- tetragonal Al9Ga2AuTi4 (space group No. 139), (2 1 1) facet: r²SCAN E_surf 1.59 J/m^2
- monoclinic Ti4LuC2O4 (space group No. 10): r²SCAN density 6.14 g cm⁻³, energy above the convex hull of competing phases 50 meV atom⁻¹, E_coh 6.98 eV/atom, total density of states (TDOS) at EF 0.31 per eV per atom
- tetragonal Ba2O3 (space group No. 129): HSE06 calculated minimum direct band gap 3.20 eV, calculated band gap in the presence of spin-orbit coupling 2.82 eV
- La2IrAs2 (space group P63/mmc): r2SCAN+rVV10 density 8.27 g cm⁻³, energy above the convex hull of competing phases 105 meV atom⁻¹, E_coh 5.80 eV/atom, total density of states (TDOS) at EF 0.54 per eV per atom